First-principles data

r2SCAN gives interstitial Mg in amorphous ZrSiO<sub>4</sub> (charge state +2, averaged over the lowest-energy site in each cell) (remark: this method missed its lab check; a learned potential made the glass) a nearest-neighbor distance of Mg of 1.94 Å. PBEsol predicts that Mg on Pt's site at the 1/2⟨110⟩ 60° dislocation in Pt (space group Fm-3m) (b = 1/2⟨110⟩, line direction ⟨110⟩, slip plane (111), defect spacing of 8.3 Å along the line) has a nearest-neighbor distance of Mg at the dislocation core of 2.67 Å, a Loewdin partial charge of the magnesium atom at the dislocation core of 1.15 e, a separation between the most favourable binding site and the centre of the dislocation core of 2.1 Å and a Voronoi excess volume of its most favourable core site before segregation of 7.7 %. r2SCAN gives Mg on In's site at the In core of the 30° Shockley partial in InP (space group F-43m) (Burgers vector 1/6⟨112⟩, line along ⟨110⟩, glide plane (111), core structure: glide set, with its core atoms paired along the line, one defect per 16.7 Å of line) a d<sub>NN</sub>(Mg) at the dislocation core, q = +1 of 2.45 Å, a Löwdin charge on Mg at the dislocation core in charge state +1 of 1.42 e, a separation between the most favourable binding site and the centre of the dislocation core in charge state +1 of 0.8 Å and an excess Voronoi volume, in the undecorated dislocation core, of the lowest-energy site for defect charge +1 of 5.0 %.